First-principles data

Calculations on Ga3BP4 (Amm2, no. 38) with PBEsol+D3 (remark: doubtful: it includes the strain energy of another functional's geometry) yield an energy of mixing from GaP and BP in the P42/mnm structure of 155.6 meV/atom.